Calculated properties

H interstitial near the GeO2–Ge(111) interface, 2.9 Å into the Ge from interface 1, bonded to 1 Ge at charge +1, bonded to 1 Ge at charge -1
functional: HSE06
remark: one site in one model; shallow levels aren't counted; its depth differs with its charge
stable charge state at the Ge VBM: 1 e
charge state of lowest formation energy at the Ge conduction band minimum: -1 e

gas-phase ion-pair formation e⁻ + ScEt2(NH2) → ScEt2⁺ (rearranged) + NH2⁻ + e⁻
functional: B2GP-PLYP-D3(BJ)//ωB97X-D3(BJ)
remark: not checked against measurements
thermodynamic threshold (T = 0 K): 9.11 eV

InGaZnO4 (space group P2/m), W-Zn pair (W_In–Zn_Ga), Ga and Zn ordered in rows, charge +1, spin 1/2, on the In site with 6 O at a mean 2.19 Å, about C1 symmetry, nucleus: Zn with 4 O at 1.96 to 2.04 Å, 3.61 Å from the atom with the most spin
functional: r2SCAN on HSE06 geometries
CQ(⁶⁷Zn): 8.40 MHz
net unpaired spin inside the atomic Voronoi polyhedron: 0.002 electrons

zinc blende AlN co-doped with 16.7% Ca and 16.7% Sn on the cation sites, stress-free, one quasi-random Al32Ca8Sn8N48 cell
functional: HSE06 on r2SCAN+rVV10 geometries
remark: this method missed its lab check
calculated E_gap (counting any defect levels): 2.4 eV

O_i point defect near the interface of a-HfO2 on a-In2O3, 3.4 Å into the amorphous HfO2 from interface 2, bonded to 3 Hf + 1 O at charge 0, bonded to 3 Hf at charge -2
functional: r2SCAN
remark: one site in one model; one charge is only metastable; its depth differs with its charge; the same calculation in HSE06 missed its lab check
Fermi level above the amorphous In2O3 VBM at which charge states 0 and -2 have equal formation energy: 1.51 eV
Fermi level above the amorphous In2O3 VBM at which charge states -1 and -2 have equal formation energy: 1.30 eV

hydroxylated monoclinic HfO2(001) surface bearing 7.6 bridging OH per nm², reaction O-H* + Zr(NMe2)4 → O-Zr(NMe2)3* + HNMe2 (first ligand exchange), 1.06 nm² cell
functional: rev-vdW-DF2//r2SCAN+rVV10
remark: r2SCAN+rVV10 missed its lab check on barriers; no saddle was found; the barrier from the intact adsorbed state is unknown
overall ΔE‡ including the desorption step (greatest rise from any state to any that follows it): 0.47 eV

GaAlAs2 (space group P-4m2) with 6.25% of the As atoms replaced by S (1.4×10²¹ cm⁻³), ordered alloy, periodic array of neutral dopants, at the undoped r2SCAN lattice, no spin-orbit coupling
functional: r2SCAN
remark: the same calculation in HSE06 missed its lab check; the sampled k-points may miss some valleys
blue shift of the absorption edge of the undoped host at the same electron concentration in jellium: 0.495 eV
m*e,opt of the undoped host at matched carrier density with jellium compensation: 0.365 m_e
unscreened free-carrier plasma energy of the undoped crystal with as many electrons and a uniform neutralising background: 2.27 eV

clean (110) facet of RuO2, ordered monolayer of C6H6O (R-OH → RO* + H*, R = phenyl, H* on a surface anion), 5.1 molecules per nm², 2 per cell
functional: rev-vdW-DF2
remark: this kind of calculation missed its lab check; r2SCAN+rVV10's magnetism here may be an artefact; such changes were mostly too negative; without spin, though the layer may be magnetic
work function difference (coated minus uncoated): -2.05 eV

Mo substituting for Al at the Σ3 (112)[1-10] symmetric tilt grain boundary in IrAl with the CsCl structure, one solute atom per 0.88 nm²
functional: r2SCAN
remark: not checked against measurements
Rice-Wang change in cleavage work per impurity atom (negative when embrittling), impurity at its minimum-energy site on either cleaved surface: -1.05 eV
ΔW_sep per unit area with the solute on its preferred fracture surface, at the most stable site: -0.19 J/m²
surface segregation energy from a substitutional site in bulk IrAl, solute at its most stable site on either fracture surface (negative if bound): -1.94 eV

bare Cu(111), surface Cu atom (bonded to 9 Cu, and to I of the adsorbate; level with the adsorbate-free surface's top heavy atom; one of 8 alike) beside reacted GaI3 (split into GaI (on Cu) and 2 × I (on Cu)), coverage 1.14 per nm²
functional: r2SCAN on r2SCAN+rVV10 geometries
remark: other products may be lower
ground-state q_Bader(Cu): 0.06 e
Bader charge on core-ionised Cu, counting the hole's positive charge: 0.56 e
difference between the highest and lowest initial-state Cu 2p3/2 shifts of like atoms: 0.12 eV

ordered Ga0.25Al0.75P (space group P-43m), Au interstitial (Au_i), an ordered alloy, in the growth that favours it most, with chemical potentials relative to the elements of 0 eV for Au
functional: r2SCAN with HSE06 band edges
remark: a lower state may be missing; not checked against measurements
ΔEf(q = +2) with the Fermi energy at the VBM: 1.44 eV
ΔEf(q = +1) with the Fermi energy at the VBM: 1.36 eV
ΔEf(q = 0) with the Fermi energy at the VBM: 2.99 eV
ΔEf(q = -1) with the Fermi energy at the VBM: 4.71 eV
defect formation energy with EF halfway between the VBM and CBM: 2.51 eV

amorphous In-Ga-Zn oxide (In:Ga:Zn = 2:3:1), O atom (bonded to 1 In and 2 Ga at 1.88 to 2.21 Å), defect-free, quenched sample 6
functional: LAK on r2SCAN geometries
remark: such values missed their lab check; a learned potential made the glass
¹⁷O quadrupole coupling constant (C_Q): 4.23 MHz

aqueous conversion of [Hf(C6H5O)(OH)(H2O)6]²⁺ (dodecahedral, singlet, ligand bound by 1 phenolic O) to [Hf(C6H5O)(OH)(H2O)4]²⁺ (octahedral, singlet, ligand bound by 1 phenolic O), balanced by liquid water; ligand, in any protonation state: phenolate
functional: LC-ωPBE-D3(BJ)/SMD//B3LYP-D4 with no outer waters
remark: not checked against measurements
standard Gibbs energy difference (products − reactants) at 25 °C: -11.9 kJ mol⁻¹

Ga solute at the Cu(111)∥bcc-Ta(110) CSL interface, most stable site, one solute atom per 0.78 nm², matched at 14:10 surface cells, rotated by 10.2°, Ta strained by 3.1% and -2.7%
functional: r2SCAN
remark: an idealized interface, with no sites tried inside the Ta
shortest Ga-Cu distance from the solute: 2.49 Å
shortest Ga-Ta distance from the solute: 2.74 Å
atoms-in-molecules (AIM) charge of the Ga solute atom: -0.04 e
volume of the Voronoi polyhedron around the Ga solute: 13.2 Å³

zinc-blende GaAs (space group F-43m), Pd on Ga's site, charge 0, spin 3/2, about Td symmetry, nucleus: As with 3 Ga at 2.45 Å and 1 Pd at 2.46 Å, 2.46 Å from the atom with the most spin, mean of 4 alike
functional: DD-PBE0 on HSE06 geometries
remark: the ground state is unsure
⁷⁵As nuclear quadrupole coupling constant: 10.5 MHz
net unpaired spin inside the atomic Voronoi polyhedron: 0.265 electrons

amorphous mixed oxide of indium, gallium and zinc in the atomic proportions 3:1:1, O atom (bonded to 3 In and 1 Zn; 3.73 Å from the defect) at an O vacancy holding one H (charge -1; as H on metal; the missing O was bonded to 2 In and 2 Zn; nearest metals Zn at 1.8 Å, Zn at 1.9 Å, In at 2.1 Å, In at 2.6 Å and Zn at 3.7 Å)
functional: HSE06 on r2SCAN geometries
remark: such values missed their lab check; a learned potential made the glass; it may ionize in a larger cell; metals trap two of the electrons, and in HSE06 such forms are almost never as stable as charge +1
¹⁷O quadrupole coupling constant (C_Q): -1.49 MHz

monolayer of MoS2, then modified (S replaced by 2 O: 2.9 per nm²), recoil ejection of S from the surface, kick along the outward normal to the S atom, which has 4 S-Mo bonds to the surface and lies 2.17 Å below the highest atom, 1.40 nm² cell at 0 K, one trajectory after a recoil of 7.75 eV
functional: r2SCAN molecular dynamics
E_kin,⊥ of the S atom at 106.12 fs: 0.75 eV
E_kin,⊥ of the S atom at 130.12 fs: 0.83 eV
E_kin,⊥ of the S atom at 151.12 fs: 0.87 eV
E_kin,⊥ of the S atom at 172.12 fs: 0.87 eV

β-phase Si3N4(0001) with 6.0 NH2 and 6.0 NH per nm² and 5.3 HF per nm² adsorbed on it, 1.50 nm² cell
functional: HSE06//r2SCAN+rVV10
VBM of the upper half of the slab vs. vacuum: -5.39 eV
LUMO energy of the top half of the slab with respect to the vacuum level: -0.78 eV

Ti2CN (space group I41/amd), fluorine trapped by the titanium vacancy, F next to 5 Ti and 1 C, host C displaced off the lattice sites, including the vacancy's formation, F taken from F2 gas, removed Ti referred to the pure element
functional: PBEsol on rescaled r2SCAN geometries
remark: not checked against measurements
E_sol (no ZPE): 2.72 eV
impurity solution energy after r2SCAN zero-point correction: 2.74 eV

bare Ge(001)-2×1 surface, reaction SiH3CH3(g) → SiH3* + CH3* (dissociative adsorption; the two halves go to neighbouring atoms of two dimers in one row) at whichever two nearby dimer atoms give the lowest path (bare Ge and bare Ge), 2.56 nm² cell
functional: rev-vdW-DF2//r2SCAN+rVV10
remark: not checked against measurements
precursor-state adsorption energy before reaction (negative = bound): -0.42 eV
energy change on going from the separated reactants to the product: -0.89 eV
reaction energy relative to the separated reactants, product at the best site found: -1.09 eV

V_O near the amorphous-Al2O3/SnO(001) interface, 0.8 Å into the amorphous Al2O3 from interface 2, at a site bonded to 2 Al
functional: HSE06+D3(BJ)
remark: one site in one model; one charge is only metastable; this method missed its lab check
Fermi level position above the SnO VBM where the stable charge state changes between +1 and 0: -0.38 eV
energy from the +1/0 defect transition level up to the SnO CBM: 0.62 eV
Fermi level above the amorphous Al2O3 VBM at which charge states +1 and 0 have equal formation energy: 2.99 eV
conduction band minimum of amorphous Al2O3 minus the (+1/0) charge transition level: 2.45 eV

gaseous SnO(OH), name: hydroxooxotin
functional: binary-encounter-Bethe (BEB) theory on G0W0 levels//ωB97X-D3(BJ)
remark: not checked against measurements
electron-impact ionisation rate coefficient for Maxwellian electrons at kT = 2 eV: 1.7e-16 m³/s
electron-impact ionisation rate coefficient for Maxwellian electrons at kT = 3 eV: 1.5e-15 m³/s
electron-impact ionisation rate coefficient for Maxwellian electrons at kT = 5 eV: 1e-14 m³/s
electron-impact ionisation rate coefficient for Maxwellian electrons at kT = 10 eV: 5.2e-14 m³/s

H-covered 4H-SiC(0001) with bilayer steps, apart from the reacting sites, reaction CH3* + H* → CH4(g) (recombinative desorption) at an atom of a step's edge and a top atom bonded to it (C-CH3 and Si-H), 2.62 nm² cell
functional: RPBE//r2SCAN+rVV10
remark: not checked against measurements
overall reaction energy, products separated: 1.10 eV

alpha-cristobalite SiO2 (101) surface carrying 4.9 × 10¹⁴ single silanols/cm², band of the O-H stretch of OH bonded to Hf (one mode per cell) at the reacting site after the step Hf-O-H* + AlMe3 → Hf-O-AlMe2* + CH4 (earlier: HfCl4 binds at O-H and loses Cl as HCl, then H2O replaces the grafted group's Cl with OH, releasing HCl (three times)), 1.6 nm² cell
functional: PBEsol
remark: the product may have lower forms
mean length of the bonds involved in the stretch: 0.968 Å

gaseous PdCl2(PMe3), name: dichloro(trimethylphosphine)palladium
functional: binary-encounter-Bethe (BEB) theory on G0W0 levels//ωB97X-D3(BJ)
remark: not checked against measurements
electron-impact total ionization cross section (TICS) at 70 eV: 26.6 Å²
electron-impact total ionization cross section (TICS) at 100 eV: 25.7 Å²
electron-impact total ionization cross section (TICS) at 200 eV: 20.2 Å²
electron-impact total ionization cross section (TICS) at 500 eV: 11.8 Å²
electron-impact total ionization cross section (TICS) at 1000 eV: 7.14 Å²

substrate-free HfO2 film 6 cation layers thick, cut parallel to the (-111) plane of the monoclinic P21/c crystal, with 2 H2O taken up on each face, doped with 1 La for Hf and 1 interstitial H per 44 Å² cell, dopants in the outermost cation layer
functional: LDA on r2SCAN+rVV10 geometries
remark: not checked against measurements; sensitive to the arrangement of H
E_vac offset change vs. undoped film (dopant-side face − far face): -0.18 eV

H-terminated Si(110) (one H per surface Si atom), etch step F2(g) → F (on a further H) + F (on a further Si), with the surface's Si-H parted, which frees HF (the first reaction of F2 near the Si-H end group's bond of (*Si)(*SiH)2SiH), 1.25 nm² cell
functional: HSE06-D3(BJ)//r2SCAN+rVV10
remark: not checked against measurements
E_rxn (product minus isolated reactants): -6.91 eV

sphalerite-type ZnS with Cd occupying 4.17% of the cation sublattice, stress-free, one quasi-random Zn46Cd2S48 cell
functional: HSE06 on r2SCAN+rVV10 geometries
remark: not checked against measurements
VBO vs. wurtzite phase, anion-site alignment: -0.02 eV
shift of the conduction band minimum from its wurtzite-phase value, referenced to the anions: -0.08 eV

ordered AlSb0.5As0.5 (space group P-4m2), C substituting for Sb (C_Sb), an ordered alloy, with the pure elements as reservoirs
functional: r2SCAN+rVV10 with HSE06 band edges
remark: not checked against measurements
defect formation energy with EF halfway between the VBM and CBM: 1.35 eV
lowest-formation-energy charge state at midgap: -1 e

the gas-phase protolysis Si(CH3)(N(CH3)2)(NH2)2 + NH3 → Si(N(CH3)2)(NH2)3 + CH4
functional: ωB97X-D3(BJ)
activation entropy at 298 K and 1 bar relative to the separated reactants on the singlet surface: -166.4 J/(mol K)
zero-point energy correction to the activation enthalpy from separated reactants (singlet pathway): -0.5 kJ mol⁻¹

NH3 adsorbate on ruthenium (10-15) with ethylbenzene preadsorbed at an areal density of 1.8 nm⁻², 1.69 nm² cell, PhEt: ethylbenzene
functional: RPBE//rev-vdW-DF2
remark: the same calculation in rev-vdW-DF2 missed its lab check on clean surfaces; the clean surface's cell may differ in width
adsorption energy difference from the bare surface (positive if weaker): 0.36 eV

Ag diffusion along the coincidence-site-lattice interface between Cu(111) and β-Si3N4(0001), matched at 9:1 surface cells, rotated by 0°, Si3N4 strained by -0.3% and -0.3%
functional: r2SCAN
remark: this method missed its lab check; an idealized interface
energy of substitutional Ag relative to the lowest-energy Ag configuration there: 0.00 eV
energy of substitutional Ag paired with an Cu-site vacancy, relative to the lowest-energy Ag state there: 0.45 eV
ΔE_int for Ag (interstitial or interstitialcy, relative to the most stable Ag state there): 0.55 eV